Computed values

vdW-DF-cx gives a neutral Hg-on-Pb antisite (site 2 of 2) in Pb2Sn3HgS6 (P1) (36-atom cell, from the pure elements) (remark: doubtful: it includes the strain energy of another functional's geometry) an energy of formation of 0.90 eV.

DFT-PBEsol gives Sr4MoVO8 (Cmmm) a density of states N(E) averaged over approximately EF ± 0.4 eV of 0.315 states/eV per atom, a spin polarization near the Fermi level of 27.66 % and a largest on-site spin moment of 0.816 μ_B.

HISS gives La_Ba in BaCuGe3 (I4mm, no. 107) (substitution level 1/5) a density of states N(E) averaged over approximately EF ± 0.4 eV of 0.202 states/eV per atom.

DFT-r2SCAN predicts that the (100) face of KAgF5 (C2/m, no. 12) (film thickness 8.5 Å) has an E_vac − EF of 8.91 eV.

HISS gives the (010) surface of HfGeSi2O8 (Cmm2) (9.5 Å film) a theoretical minimum direct energy gap of 5.260 eV.

DFT-HSE06 predicts that NbWCo6 (Pmm2, no. 25) has a theoretical band gap of 0.00 eV.

DFT-r2SCAN predicts that BaSrIn (F-43m, no. 216) has a mean atomic volume of 47.4 Å³/atom.

DFT-r2SCAN gives V_Cu[0] (site 3 of 4) in ordered Hf0.5Zr0.5Cu3 (Pmm2, no. 25) (32-atom simulation cell) an average displacement of first-nearest-neighbor atoms away from the defect site of -0.026 angstrom and a maximum change in position of a host atom of 0.291 angstrom.

DFT-HSE06 predicts that the (0001) face of Ba6Sr8Ca (R-3, no. 148) (film thickness 8.5 Å) has an E_vac − EF of 2.55 eV.

HISS gives MoAlN2 (P3m1) a density of states N(E) averaged over approximately EF ± 0.4 eV of 0.479 states/eV per atom.

DFT-PBEsol gives a neutral Ni vacancy (site 3 of 4) in TaFe2Ni9 (P4/mmm) (48-atom cell) a density of states N(E) averaged over approximately EF ± 0.4 eV of 0.753 states/eV per atom, a spin polarization near the Fermi level of -41.81 %, a net spin magnetization integrated over the cell of 37.68 μ_B and a largest on-site spin moment of 3.046 μ_B.

DFT-HSE06 predicts that Y_Zn[0] in Y3ZnGa2 (P-3m1, no. 164) (36-atom simulation cell) has a density of states N(E) averaged over approximately EF ± 0.4 eV of 0.551 states/eV per atom.

DFT-PBEsol predicts that the (001) face of orthorhombic platinum silicide (film thickness 11.8 Å) has an E_vac − EF of 4.78 eV. Experimentally, PtSi (Pnma) has a work function of 5.4 eV (approximate mid-value of reported values).

WC gives the (010) face of TaRhGe (Pnma, no. 62) (film thickness 7.7 Å) (remark: doubtful: it includes the strain energy of another functional's geometry) a surface formation energy of 2.67 J/m2.

r2SCAN+rVV10 predicts that Te substituting for Cl in La2CN3Cl (Cmmm) (1 in 4) (remark: doubtful) has a theoretical widest gap in the density of states around EF of 2.134 eV.

DFT-PBEsol predicts that the (11-20) face of NiAgCu4 (P-3m1, no. 164) (film thickness 7.8 Å) has a density of states N(E) averaged over approximately EF ± 0.2 eV of 0.516 states/eV per atom and a spin polarization near the Fermi level of -19.82 %.

HSE06+D3(BJ) gives Ti_Nb in NbVO5 (C2/m, no. 12) (substitution level 1/6) (remark: doubtful: it includes the strain energy of another functional's geometry) a substitution energy of 1.60 eV.

DFT (LDA) predicts that SrMg5In6 (Cmmm, no. 65) (remark: doubtful: it includes the strain energy of another functional's geometry) has an enthalpy of formation of -0.20 eV atom⁻¹.

DFT-r2SCAN gives Au_Ni in RhNi2Zn3 (P4/mmm, no. 123) (substitution level 1/8) a density of states N(E) averaged over approximately EF ± 0.4 eV of 0.363 states/eV per atom.

DFT-r2SCAN gives V_Pt[0] in D019 Co3Pt (24-atom simulation cell) a density of states N(E) averaged over approximately EF ± 0.4 eV of 0.695 states/eV per atom, a spin polarization near the Fermi level of -63.22 %, a net spin magnetization integrated over the cell of 36.44 μ_B and a largest on-site spin moment of 2.069 μ_B.

DFT-PBEsol gives As substituting for Te (site 4 of 4) in Cd5HgS2Te4 (P3m1) (1 in 12) (remark: doubtful) a net spin magnetization integrated over the cell of 0.037 μ_B and a largest on-site spin moment of 0.004 μ_B.

DFT-r2SCAN predicts that Pd2Pt2Ni4Si3Ge (Pm) has a density of 10.71 g cm⁻³, an average nearest-neighbor distance of 2.332 angstrom, a cell parameter a of 6.085 angstrom, a b of 3.571 angstrom, a c-axis length of 7.100 angstrom and an angle between the a and c axes of the conventional cell of 90.08 deg.

HSE12s predicts that the (11-20) face of WTi2VC4 (R3m, no. 160) (film thickness 6.0 Å) has an E_vac − EF of 4.08 eV.

DFT-PBEsol gives Cr3Si-type Nb3Si a density of states N(E) averaged over approximately EF ± 0.4 eV of 1.075 states/eV per atom.

DFT-HSE06 gives the (110) face of Y2NiIn (P4/mmm, no. 123) (film thickness 7.2 Å) an E_vac − EF of 3.38 eV.

DFT-PBEsol predicts that MnFePdNi (P3m1, no. 156) (remark: doubtful) has a density of states N(E) averaged over approximately EF ± 0.4 eV of 1.173 states/eV per atom, a spin polarization near the Fermi level of 2.79 % and a largest on-site spin moment of 1.574 μ_B.

DFT-r2SCAN gives V_Cu[0] in Au2Cu3 (R-3m, no. 166) (35-atom simulation cell) a density of states N(E) averaged over approximately EF ± 0.4 eV of 0.280 states/eV per atom.

PET-OMat-S (machine-learned potential) gives ordered Ba0.5Sr0.5BiCuS3 (Amm2, no. 38) a Γ-point frequency of the computational cell's topmost phonon branch of 270.9 1/cm and a ΔE_mix vs. Cmcm BaBiCuS3 and Cmcm SrBiCuS3 of 2.746 meV atom⁻¹.

r2SCAN+D3(BJ) predicts that S_Te[0] (site 2 of 3) in ordered Bi2S1.5Te1.5 (Cm, no. 8) (30 atoms per supercell, pure elements as reference) has an energy of formation of -0.23 eV.

DFT-PBEsol predicts that Zr_Cu in chalcopyrite copper gallium sulfide (I-42d, no. 122) (substitution level 1/8) (remark: doubtful: the moment doesn't fit the electron count, so bands are partly filled on this k-mesh) has a theoretical widest gap in the density of states around EF of 0.725 eV and a theoretical gap between the highest occupied and lowest unoccupied levels of 0.000 eV. Experimentally, undoped CuGaS2 (chalcopyrite, I-42d) has a band gap of 2.38 eV (298 K).

r2SCAN+D3(BJ) predicts that ordered Mo0.75W0.25Se0.25S1.75 (Cm, no. 8) has a density of 5.879 g cm⁻³, an average nearest-neighbor distance of 2.409 angstrom, a cell parameter a of 25.54 angstrom, a b of 3.185 angstrom, a c-axis length of 5.514 angstrom and an angle between the a and c axes of the conventional cell of 102.5 deg.

DFT-HSE06 predicts that Si_Sn in ScZr3Sn2 (P-4m2, no. 115) (substitution level 1/8) has a density of states N(E) averaged over approximately EF ± 0.4 eV of 0.634 states/eV per atom.